- TiW2C3 [P-3m1, No. 164]: r2SCAN net spin moment 0.00 μ_B/atom